crystal, system, method, remark, lattice constant a [Å], lattice constant c [Å]
wz-AlN with a cation-site Sc concentration of 50%, "(0001)-oriented film at 0% biaxial strain, single Al24Sc24N48 special quasirandom structure", r2SCAN+rVV10, not checked against measurements, 3.385, 4.816